Computed values

Calculations on SnCo2Ge (space group P-6m2) with DFT-r2SCAN yield a bulk elastic modulus of 150 GPa.

Calculations on PtNi2O4 (space group P222_1) with r2SCAN+U yield a bulk elastic modulus of 178 GPa.

Calculations on Pr3Lu3CrSbTe (space group Pnnm) with DFT-r2SCAN yield a bulk elastic modulus of 50 GPa.

With DFT-r2SCAN, we obtain for AlGa4Fe2 (space group P4/mbm) a bulk elastic modulus of 100 GPa.

Calculations on RhTi4N3 (space group P63/mmc) with DFT-r2SCAN yield a bulk elastic modulus of 251 GPa.

With r2SCAN+D4, we obtain for ZrIBr (space group R3m) a bulk elastic modulus of 28 GPa.

With r2SCAN+U, we obtain for kusachiite (CuBi2O4) a bulk elastic modulus of 61 GPa.

With DFT-r2SCAN, we obtain for Nb4SiC2 (space group Cmcm) a bulk elastic modulus of 239 GPa.

With r2SCAN+U, we obtain for ThMnO3 (space group Pnma) a bulk elastic modulus of 146 GPa.

Calculations on ZrScMgN3 (space group C2/m) with DFT-r2SCAN yield a bulk elastic modulus of 199 GPa.

When KCN (cubic, Fm-3m) is measured, the bulk modulus is 14.3 GPa (single crystal, 298 K, derived from single-crystal elastic constants). Calculations on KCN (space group C2/m) with DFT-r2SCAN yield a bulk elastic modulus of 29 GPa.

Calculations on hexagonal Laves phase Be2Fe with DFT-r2SCAN yield a bulk elastic modulus of 154 GPa.

Calculations on Mg2BN2F (space group R-3m) with r2SCAN+rVV10 yield a bulk elastic modulus of 92 GPa.

Calculations on VNbO5 (space group P4_2/m) with DFT-r2SCAN yield a bulk elastic modulus of 61 GPa.

Calculations on ZnFe8Nb3 (space group P3m1) with DFT-PBEsol yield a bulk elastic modulus of 220 GPa.

With DFT-r2SCAN, we obtain for Ba7ScHf6O20(OH) (space group P1) a bulk elastic modulus of 160 GPa.

Calculations on Mo2Cr3O12 (space group Cm) with r2SCAN+U yield a bulk elastic modulus of 127 GPa.

With r2SCAN+rVV10, we obtain for CdHgO2 (space group C2/m) a bulk elastic modulus of 69 GPa.

With r2SCAN+rVV10, we obtain for NaLi5S3 (space group Imm2) a bulk elastic modulus of 40 GPa.

Calculations on V3CS2 (space group R-3m) with DFT-r2SCAN yield a bulk elastic modulus of 147 GPa.

Calculations on FeAlBO4 (space group Pnma) with r2SCAN+U yield a bulk elastic modulus of 188 GPa.

With DFT-PBEsol, we obtain for Mn2Ti3H2 (space group I4/mmm) a bulk elastic modulus of 171 GPa.

Calculations on PdRh3Fe8 (space group I4/mmm) with DFT-r2SCAN yield a bulk elastic modulus of 198 GPa.

With DFT-r2SCAN, we obtain for AlFeSi (space group P4/nmm) a bulk elastic modulus of 147 GPa.

Calculations on Ti3W5Ir2 (space group P4/mmm) with DFT-r2SCAN yield a bulk elastic modulus of 263 GPa.

Calculations on Sn3In4O12 (space group R3) with DFT-r2SCAN yield a bulk elastic modulus of 185 GPa.

Calculations on Mn8VTa3 (space group P3m1) with DFT-r2SCAN yield a bulk elastic modulus of 125 GPa.

With DFT-r2SCAN, we obtain for AlMn3NbZr (space group P-3m1) a bulk elastic modulus of 97 GPa.

Calculations on ZrZnN2 (space group Pna2_1) with DFT-r2SCAN yield a bulk elastic modulus of 143 GPa.

Calculations on Mn2Bi2O3S2 (space group I-4m2) with r2SCAN+rVV10 yield a bulk elastic modulus of 77 GPa.

With r2SCAN+rVV10, we obtain for Ga2Mg2S5 (space group P-3m1) a bulk elastic modulus of 47 GPa.

With r2SCAN+U, we obtain for Cu4Cd4MnFe3Sn4O20 (space group Pmm2) a bulk elastic modulus of 155 GPa.